First-principles data

Si, Cl at an interstitial site complexed with Sn on a lattice site, net magnetization 0 μB (q = +1), 1 μB (q = 0) by DD-r2SCAN (remark: the pair isn't bound at some charges; such values missed their lab check) => vertical photoionization energy (electron release from charge 0) 0.24 eV, vertical emission energy if radiative (hole capture at charge 0) 0.90 eV
hexagonal La2O3, Sc at the La position, net magnetization 1 μB (q = +1), 0 μB (q = 0) by HISS (remark: the host also self-traps holes; such values missed their lab check) => vertical photoionization energy (hole release from charge +1) 2.31 eV
HfZrO4 (Pc, No. 7), Ta at the Hf position, net magnetization 1 μB (q = -2), 0 μB (q = -3) by r2SCAN (remark: one charge is never the lowest (negative U); a lower electronic state was found; such energies were too low in their lab check) => vertical photoionization energy (electron release from charge -3) 1.24 eV
sapphire (Al2O3), O vacancy defect complexed with F at the O position, net magnetization 0 μB (q = -1), 1 μB (q = -2) by HSE06 (remark: the same atoms are lower as another defect; such energies were too low in their lab check) => vertical photoionization energy (electron release from charge -2) 1.64 eV, vertical emission energy if radiative (hole capture at charge -2) 6.47 eV
AlN, P at the Al position, net magnetization 1 μB (q = -3), 0 μB (q = -4) by DD-r2SCAN (remark: one charge is never the lowest (negative U); an unsure charge correction; such values missed their lab check) => vertical photoionization energy (electron release from charge -4) 1.49 eV, vertical emission energy if radiative (hole capture at charge -4) 5.16 eV
beta-Si3N4, H at an interstitial site complexed with antisite Si on the N sublattice, at the N site with 3 Si neighbors (average distance 1.74 Å), spin moment 0 μB in the 0 charge state and 1 μB in the -1 charge state by HSE06 (remark: one charge is never the lowest (negative U); such energies were too low in their lab check) => vertical photoionization energy (electron release from charge -1) 2.57 eV, vertical emission energy if radiative (hole capture at charge -1) 3.20 eV
diamond (C), Mg on a lattice site complexed with Ge on a lattice site, net magnetization 0 μB (q = 0), 1 μB (q = -1) by r2SCAN (remark: it has rearranged away from the named sites; such energies were too low in their lab check) => vertical photoionization energy (electron release from charge -1) 1.83 eV, vertical emission energy if radiative (hole capture at charge -1) 2.53 eV
GaN, F at an interstitial site complexed with Li at the Ga position, net magnetization 1 μB (q = -2), 0 μB (q = -3) by HSE06 (remark: the pair isn't bound at some charges; such energies were too low in their lab check) => vertical photoionization energy (electron release from charge -3) 1.83 eV, vertical emission energy if radiative (hole capture at charge -3) 1.38 eV
monoclinic ZrO2 (P21/c), Ti on Zr's site, net spin 2 μB at charge +2 and 1 μB at charge +1 by HSE06 (remark: the same atoms are lower as another defect; the host also self-traps holes; such energies were too low in their lab check) => vertical photoionization energy (hole release from charge +2) 1.76 eV
monoclinic HfO2 (P21/c, No. 14), H at an interstitial site complexed with Ti at the Hf position, net magnetization 1 μB (q = -2), 2 μB (q = -3) by DD-r2SCAN (remark: the pair isn't bound at some charges; such values missed their lab check) => vertical photoionization energy (electron release from charge -3) 1.77 eV
argutite (GeO2), Mo at the Ge position, net magnetization 2 μB (q = 0), 3 μB (q = -1) by HISS (remark: such values missed their lab check) => vertical photoionization energy (electron release from charge -1) 1.84 eV, vertical emission energy if radiative (hole capture at charge -1) 3.19 eV
anatase TiO2, Bi at the Ti position, net magnetization 0 μB (q = +1), 1 μB (q = 0) by HISS (remark: one charge is never the lowest (negative U); such values missed their lab check) => vertical photoionization energy (electron release from charge 0) 2.03 eV
bixbyite In2O3 (Ia-3, No. 206), oxygen–indium divacancy, at the In site with 6 O neighbors (average distance 2.19 Å), spin moment 2 μB in the +3 charge state and 1 μB in the +2 charge state by DD-r2SCAN (remark: the same atoms are lower as another defect; the host also self-traps holes; such values missed their lab check) => vertical photoionization energy (hole release from charge +3) 2.06 eV
BN (F-43m, No. 216), antisite N on the B sublattice, total spin moment of 1 μB in the -1 charge state and 0 μB in the -2 charge state, with a metastable structure in the -2 charge state by r2SCAN (remark: such energies were too low in their lab check) => vertical photoionization energy (electron release from charge -2) 0.94 eV, vertical emission energy if radiative (hole capture at charge -2) 4.06 eV
beta-Ga2O3 (C2/m), Se on O's site, on the O site with 4 Ga neighbours at a mean 2.01 Å, net spin 1 μB at charge +5 and 0 μB at charge +4 by r2SCAN (remark: it has rearranged away from the named sites; one charge is never the lowest (negative U); an unsure charge correction; one charge would lose its carrier to a band; the host also self-traps holes; such energies were too low in their lab check) => vertical photoionization energy (hole release from charge +5) 1.12 eV
cubic Y2O3 (Ia-3), Ni on Y's site, on the Y site with 6 O neighbours at a mean 2.28 Å, net spin 2 μB at charge -1 and 1 μB at charge -2, in a metastable form at charge -2 by DD-r2SCAN (remark: such values missed their lab check) => vertical photoionization energy (electron release from charge -2) 2.92 eV
fluorite CaF2, F vacancy defect, net magnetization 1 μB (q = 0), 0 μB (q = -1) by r2SCAN (remark: such energies were too low in their lab check) => vertical photoionization energy (electron release from charge -1) 1.73 eV, vertical emission energy if radiative (hole capture at charge -1) 6.30 eV
4H-SiC (P63mc), S on C's site next to interstitial C, on the hexagonal site of C, net spin 0 μB at charge 0 and 1 μB at charge -1 by DD-r2SCAN (remark: it has rearranged away from the named sites; such values missed their lab check) => vertical photoionization energy (electron release from charge -1) 0.94 eV, vertical emission energy if radiative (hole capture at charge -1) 2.56 eV